Calculated properties

[Ru(C5H7O2)(H2O)4]²⁺ in aqueous solution, octahedral, doublet, ligand bound by 2 carbonyl O; ligand, in any protonation state: acetylacetonate | B3LYP-D4/C-PCM with 12 explicit outer waters | mean bond length from Ru to the ligand's carbonyl O: 2.005 Å | mean Ru–O(water) bond distance: 2.055 angstrom | total number of HBs donated to the outer solvating waters: 8 | number of solute–outer water hydrogen bonds with the solute as acceptor: 2